Task: estimate the r2SCAN+rVV10 result for Ca6GaSb2 (space group No. 189) (remark: metallic, and in good metals electrons carry most of the heat).
Answer: bulk over shear modulus 1.84, longitudinal sound speed 4.42 km/s, transverse sound speed 2.48 km/s, mean sound speed 2.76 km/s, Debye temperature 263 K and minimum lattice thermal conductivity 0.53 W/(m K)

Task: estimate the r2SCAN meta-GGA result for YFe2In (space group Pmma).
Answer: mean Bader charge (Y) 1.56 e, mean Bader charge (Fe) -0.37 e and mean Bader charge (In) -0.83 e

Task: estimate the r2SCAN+U result for Rb3Cu2FeCl9 (space group No. 164).
Answer: formation energy -1.4 eV/atom

Task: estimate the r2SCAN meta-GGA result for Zr6CoPd (space group No. 139).
Answer: permittivity at 633 nm (ε1) -8.3 and permittivity at 633 nm (ε2) 23

Q: What does r2SCAN meta-GGA give for NbPd2Al3 (space group No. 123)?
A: The elastic constant (C11) is 251 GPa, the elastic constant (C12) is 105 GPa, the elastic constant (C13) is 147 GPa, the elastic constant (C33) is 193 GPa, the elastic constant (C44) is 105 GPa and the elastic constant (C66) is 63.8 GPa.

Task: estimate the r2SCAN meta-GGA result for Ac2AgO4 (space group No. 139).
Answer: plasma frequency 3.20 eV, rms Fermi velocity 8.82 ×10⁵ m/s, resistivity times mean free path 42.1 ×10⁻¹⁶ Ω m², lowest plasma frequency 0.07 eV, highest plasma frequency 3.92 eV and resistivity times mean free path along best axis 28.1 ×10⁻¹⁶ Ω m²

Q: What does r2SCAN meta-GGA give for α-CuAlCl4?
A: The mean Bader basin volume (Cu) is 15.1 Å³, the mean Bader basin volume (Al) is 4.6 Å³ and the mean Bader basin volume (Cl) is 32.0 Å³.

Task: estimate the r2SCAN meta-GGA result for Ru7B3 (space group P63mc).
Answer: states at the Fermi level 0.81 per eV per atom

Task: estimate the r2SCAN+rVV10 shifted to the HSE06 gap result for Zn3AsBr3 (space group No. 6).
Answer: refractive index at 589 nm (at 36° from a) 2.29, refractive index at 589 nm (at 35° from c) 2.30 and refractive index at 589 nm (along b) 2.37

Q: What does r2SCAN meta-GGA give for Zn2SiF8 (space group No. 12)?
A: The elastic constant (C44) is 25.3 GPa, the elastic constant (C55) is 15.8 GPa, the elastic constant (C66) is 18.1 GPa, the elastic constant (C15) is -14.4 GPa, the elastic constant (C25) is -3.0 GPa and the elastic constant (C35) is -3.3 GPa.

Task: estimate the r2SCAN meta-GGA result for high-pressure hexagonal Li2CO3.
Answer: electron density of states mass 1.4 m_e, effective density of conduction states at 300 K 4.2e+19 per cm³, distance to the next conduction band 2.56 eV, hole mass 2.2 m_e, hole density of states mass 3.8 m_e and effective density of valence states at 300 K 1.9e+20 per cm³

Q: What does r2SCAN meta-GGA give for V2NiGa (space group No. 123)?
A: The elastic constant (C11) is 177 GPa, the elastic constant (C12) is 178 GPa, the elastic constant (C13) is 112 GPa, the elastic constant (C33) is 254 GPa, the elastic constant (C44) is 113 GPa and the elastic constant (C66) is 103 GPa.

Q: What does r2SCAN meta-GGA give for ZrTa2Co9 (space group No. 166)?
A: The calculated band gap with spin-orbit coupling is 0.00 eV.

Task: estimate the r2SCAN meta-GGA result for Ti4AsPN2 (space group No. 187).
Answer: wavelength (dip in reflectance) 470 nm and reflectance (dip in reflectance) 53 %

Task: estimate the r2SCAN meta-GGA result for Ni4CuN (space group C2/c).
Answer: colour CIELAB (L*) 79, colour CIELAB (a*) 0.00, colour CIELAB (b*) 5 and colour CIELAB (C*) 5

Q: What does r2SCAN+U+rVV10 give for RbLi2MnCl6 (space group P1)?
A: The site moments (Mn) is 3.79 μB.

Q: What does r2SCAN meta-GGA give for Sc3ZrSn2C2 (space group No. 156)?
A: The volume is 18 Å³/atom.

Q: What does r2SCAN meta-GGA give for Mg2CdOsO6 (space group No. 146)?
A: The formation energy is -1.9 eV/atom.

Task: estimate the r2SCAN+rVV10 shifted to the HSE06 gap result for C15H10ClNO (space group No. 2).
Answer: refractive index at 589 nm (at 15° from b) 1.60, refractive index at 589 nm (at 5° from a) 1.94 and refractive index at 589 nm (at 29° from c) 2.25

Task: estimate the HSE06 hybrid DFT result for RbNi2S3 (space group No. 166).
Answer: calculated band gap 1.4 eV

Task: estimate the r2SCAN meta-GGA result for Y2NiAl4Si2 (space group No. 139).
Answer: nearest neighbours (Ni–Al) 2.43 Å, nearest neighbours (Al–Si) 2.70 Å and nearest neighbours (Y–Si) 2.94 Å

Task: estimate the r2SCAN meta-GGA result for ScNpZrO6 (space group P42nm).
Answer: magnetisation 0.20 T

Q: What does r2SCAN meta-GGA give for LaMgPd2Ga2 (space group P-3m1)?
A: The mean Bader charge (La) is 1.53 e, the mean Bader charge (Mg) is 1.59 e, the mean Bader charge (Pd) is -1.26 e and the mean Bader charge (Ga) is -0.30 e.

Q: What does r2SCAN meta-GGA give for Y2Pt3ZnGa4 (space group No. 115)?
A: The absorption of a small sphere in water (400 to 700 nm) is 25 μm²/μm³ and the absorption of a small sphere in water (700 to 1350 nm) is 5.0 μm²/μm³.